[DFT-PBEsol] PbSb2O6 (lead metaantimonate) (C2/m, no. 12): average Sb-site bond length (5 nearest neighbors) = 2.002 Å